Calculated properties

Formula, Space group, System, Theory, Surface formation energy [J/m2]
cubic HfAg₃Te₄, P4̄3m, (111) surface, r2SCAN, 0.40